First-principles data

- Mg4Rh4PbSi3 (I4mm, #107): DFT-PBEsol bulk modulus B_0 99 GPa